First-principles data

compound, space group, case, theory, remark, result
"NH2/NH-terminated amorphous Si3N4 (4.3 NH2/nm², 4.3 NH/nm²)", -, "inhibitor layer of butyltrihydroxysilane (bound by Si(nBu)(OH)3 + NH2* → SiC4H11O3* + NH3), 1.16 nm² supercell", optB88-vdW//r2SCAN+rVV10, r2SCAN+rVV10 missed its lab check on layers' densities and losses; one patch of a glass that a learned potential made; the slab has a lower form, saturation coverage θ_sat (filled until no sites remain or further molecules gain over 0.5 eV less than the first) 3.4 molecules per nm²
gaseous Ni(dmamp)2, -, name: bis(1-dimethylamino-2-methyl-2-propoxo)nickel, ωB97M-V without VV10//ωB97X-D3(BJ), not checked against measurements, "α_iso (static, electronic) 29.0 Å³"
gas-phase dissociative electron attachment e⁻ + SnH3(SiMe3) → SnH2(SiMe3) + H⁻, -, -, CCSD(T)//ωB97X-D3(BJ), not checked against measurements, thermodynamic energy threshold E_thr at 0 K 2.40 eV
rhombohedral germanium telluride, -, Na(i) defect, r2SCAN+rVV10, -, "Q_Bader(Na), q = +1 0.80 e"
GaAs, F-43m, "interstitial Cu at the As core of the 90° Shockley partial, Burgers vector 1/6⟨112⟩, line along ⟨110⟩, glide plane (111), core structure: glide set, with the double-period reconstruction, one defect per 16.0 Å of line", r2SCAN, "not checked against measurements; includes the potential of a charged line, which depends on the cell", "ε(-1/-3) − E_VBM,bulk at the core 0.48 eV"
Ta4N3, I4/mmm, "Ni migration by the vacancy mechanism, an ordered alloy, on Ta's site, paired with a vacancy of Ta", optB86b-vdW on r2SCAN geometries, the same calculation in r2SCAN missed its lab check, Q at fixed vacancy concentration 3.72 eV
InGaZnO4, P2/m, "vacancy of In, with its cations ordered, on the In site with 6 O neighbours at a mean 2.19 Å, net spin 2 μB at charge -1 and 1 μB at charge -2", HISS, one charge is never the lowest (negative U); such values missed their lab check, emission FWHM at 0 K for electron capture in charge state -1 0.53 eV
gaseous MoOBr2, -, name: dibromooxomolybdenum, ωB97M-V//ωB97X-D3(BJ), not checked against measurements, vertical ionization energy 9.41 eV; adiabatic ionization energy 9.14 eV; EA_vert 2.19 eV; adiabatic electron affinity (AEA) 2.31 eV; anion vertical electron detachment energy (VEDE) 2.37 eV
interstitial H near the interface of amorphous Al2O3 on amorphous In3GaZn2O8, -, "0.2 Å into the amorphous Al2O3 from interface 2, bonded to 1 O at charge +1, bonded to 1 Ga at charge -1", TASK, "one site in one model; one charge is only metastable; the H stays a proton, with its electrons on the stack's own atoms; its depth differs with its charge; the same calculation in HSE06 missed its lab check", +1/0 trap level above the valence band edge of amorphous In3GaZn2O8 4.03 eV
"α-quartz SiO2(0001) with 9.7 geminal silanols per nm², after replacing 6.3 OH per nm² by Cl", -, 1.44 nm² surface cell, rev-vdW-DF2//r2SCAN+rVV10, -, "vacuum-level shift ΔE_vac from the unmodified surface, with the slab-interior potential as reference 0.40 eV"
bixbyite indium oxide, -, "Br(O) defect, lowest formation energy configuration for each q", HSE06, not checked against measurements, "charge-state +2 relaxation volume, Fermi level pinned to the valence band edge 17.8 Å³; trace of the relaxation volume tensor for q = +2, EF at the CBM 29.7 Å³"
gas-phase dissociation Al(allyl)2⁻ → Al(allyl) + allyl⁻, -, -, ωB97M-V//ωB97X-D3(BJ), not checked against measurements, dissociation energy at 0 K 1.89 eV
Pd in place of one Al atom 4.9 Å below the Al/Sc-terminated Al3Sc(111) surface, -, -, RPBE on rescaled rev-vdW-DF2 geometries, the same calculation in rev-vdW-DF2 missed its lab check on pure metals, Pd_Al defect formation energy with chemical potentials from solid Pd and solid Al -0.92 eV
MoN(PF3)(ads) on β-Mo2N(001) (Mo/N-term.), -, -, rev-vdW-DF2, -, d_Mo–N of the adsorbed species 1.85 Å
"aqueous conversion of [Hf(C6H4O2)(OH)3(H2O)]⁻ (distorted octahedral, singlet, ligand bound by 2 phenolic O) to [Hf(C6H4O2)(OH)3(H2O)2]⁻ (pentagonal bipyramidal, singlet, ligand bound by 2 phenolic O)", -, "balanced by liquid water; ligand, in any protonation state: catecholate", LC-ωPBE-D3(BJ)/SMD//B3LYP-D4 with no outer waters, not checked against measurements, ΔG°(25 °C) 27.6 kJ/mol
the gas-phase dissociative ionization e⁻ + W(CO)4(PF3) → W(CO)3(PF3) + CO⁺ + 2 e⁻, -, -, PBE0-D3(BJ)//ωB97X-D3(BJ), not checked against measurements, thermodynamic energy threshold E_thr at 0 K 16.07 eV
gas-phase electron-impact dissociative ionization e + Si2H3 → SiH2⁺ + SiH + 2e, -, parent molecule: disilenyl radical, ωB97M-V//ωB97X-D3(BJ), not checked against measurements, thermodynamic energy threshold E_thr at 0 K 11.38 eV
the gas-phase dissociation Ga(OH) → Ga + OH, -, -, CCSD(T)//ωB97X-D3(BJ), not checked against measurements, "bond strength (BDE, 0 K) 4.71 eV"
amorphous Al2O3/monolayer MoS2 stack, -, S atom (bonded to 1 O at 1.53 Å and 3 Mo at 2.37 to 2.39 Å; 1.5 Å from the defect's centre; 1.3 Å into the monolayer MoS2 from the interface) at an O dangling bond (backed by one Al) (charge +1; 0.2 Å into the amorphous Al2O3 from the interface) in a stack, r2SCAN ΔSCF on HSE06+D3(BJ) geometries, atoms' shifts narrowly missed their lab check; one small model of the interface; atoms move off their sites, core-level S 2p binding-energy shift (relative to the mean line inside the monolayer MoS2 without the defect) 3.00 eV
diamond-cubic germanium, -, "Li(Ge) defect, charge state -1, 2 unpaired electrons, free-carrier scattering neglected, defect concentration 1 × 10²⁰ cm⁻³", PBEsol (partly with r2SCAN force constants) + T-matrix and Boltzmann transport, "the same calculation in r2SCAN missed its lab check on dopants that give free carriers; leaves out scattering by the defect's spin or reorientation; rough, as its electronic state depends on the k-points; the host's gap nearly or wholly closes in this functional; rough, as an atom is too loosely held to be harmonic", mean phonon scattering rate at 0.5 THz due solely to defect-induced IFC changes 0.58 ns⁻¹; mean phonon scattering rate at 1 THz due solely to defect-induced IFC changes 230 ns⁻¹; mean phonon scattering rate at 1.5 THz due solely to defect-induced IFC changes 130 ns⁻¹; mean phonon scattering rate at 2 THz due solely to defect-induced IFC changes 92 ns⁻¹; mean phonon scattering rate at 3 THz due solely to defect-induced IFC changes 87 ns⁻¹; mean phonon scattering rate at 4 THz due solely to defect-induced IFC changes 160 ns⁻¹
the gas-phase reaction AuCl(OH2) → AuCl + H2O, -, -, a collision-limit estimate on ωB97M(2)//PBE0-D3(BJ), not checked against measurements, "log10 k∞ (s⁻¹), upper bound, 200 °C 4.0; log10 k∞ (s⁻¹), upper bound, 300 °C 6.1; log10 k∞ (s⁻¹), upper bound, 400 °C 7.7"
gaseous [W(OEt)5]2, -, -, PBE0-D3(BJ), a ground state's spin is unsure, "shortest centre–ligand W–O bond length 1.884 Å; longest tungsten-oxygen distance from centre to ligand 2.111 Å; intrinsic atomic orbital partial charge on the central tungsten 1.81 e; q_Bader(W), central atom 2.88 e; interatomic distance between the two central atoms 3.328 Å"
SiO2 on Si(001) under 1.5% biaxial tension, -, mean line of the regular Si atoms inside the amorphous SiO2 in a stack, r2SCAN ΔSCF on HSE06 geometries, one small model of the interface; the frozen core made Si's shifts 12% too large in test molecules; includes this model's interface dipole, ΔEB(Si 2p) referenced to the average line position inside the silicon 4.31 eV
O3 adsorbed on bare anatase TiO2(101), -, "coverage 0.86 per nm², intact", rev-vdW-DF2//r2SCAN+rVV10, -, "energy of adsorption, negative when adsorption is favorable -0.46 eV"
gas-phase reaction YCl3(NHMe2) → YCl3 + HNMe2, -, -, a collision-limit estimate on CCSD(T)//PBE0-D3(BJ), not checked against measurements, "log10 k∞ (s⁻¹), upper bound, 200 °C -0.4; log10 k∞ (s⁻¹), upper bound, 300 °C 2.8; log10 k∞ (s⁻¹), upper bound, 400 °C 5.1"
body-centered cubic magnesium, -, -, r2SCAN, not checked against measurements; the phonons aren't converged; the lattice has imaginary phonons at 295 K in one or more functionals, "resistivity–mean free path product, constant-λ approximation 9.09 ×10⁻¹⁶ Ω m²"
gas-phase dissociative ionization e⁻ + As(vinyl)2 → As(vinyl) + C2H3⁺ + 2 e⁻, -, -, CCSD(T)//ωB97X-D3(BJ), not checked against measurements, thermodynamic energy threshold E_thr at 0 K 11.65 eV
the reaction Ru(PF3)5(g) + 15 CH3CH2OH(g) → Ru(s) + 15 CH3CHO(g) + 5 PH3(g) + 15 HF(g), -, -, RPBE//rev-vdW-DF2, "this method missed its lab check, putting depositions too far uphill", electronic reaction energy ΔEr 18.27 eV; reaction free energy at 200 °C with each gas at 1 bar 1.19 eV; reaction free energy at 300 °C with each gas at 1 bar -1.74 eV; reaction free energy at 400 °C with each gas at 1 bar -4.67 eV
the reaction CH3NH* → CH2NH* + H* on Al/Co-terminated CoAl(110), -, -, harmonic transition-state theory on r2SCAN+rVV10//rev-vdW-DF2, the same calculation in rev-vdW-DF2 missed its lab check on barriers; the slab's lower magnetic state isn't used, "decadic logarithm of the forward rate coefficient in s⁻¹ at 200 °C 9.7; decadic logarithm of the forward rate coefficient in s⁻¹ at 300 °C 10.2; decadic logarithm of the forward rate coefficient in s⁻¹ at 400 °C 10.6; log10(k_rev/s⁻¹) at 300 °C, per site at unit coverages 1.9"
clean (001) face of HfO2 in the monoclinic phase, -, "C atom (in C2H5S; bonded to 3 H and C) of reacted EtSH (split into C2H5S (on Hf) and H (on O)), coverage = 0.95/nm2", r2SCAN+rVV10, "the surface is metastable, as it has a lower form; other products may be lower", C–H bond length 1.09 Å; d_C-C 1.52 Å; height above the topmost non-hydrogen atom of the adsorbate-free surface 3.0 Å
gas-phase dissociative ionization e⁻ + GeMeF2 → GeMeF + F⁺ + 2 e⁻, -, -, r2SCAN-D4//ωB97X-D3(BJ), not checked against measurements, thermodynamic energy threshold E_thr at 0 K 21.59 eV
HI adsorbed on Co/Si-terminated CoSi2(110), -, -, optB88-vdW//rev-vdW-DF2, "the same calculation in rev-vdW-DF2 missed its lab check; some starts fell apart, so it may be short-lived", Ead (negative = bound) -0.57 eV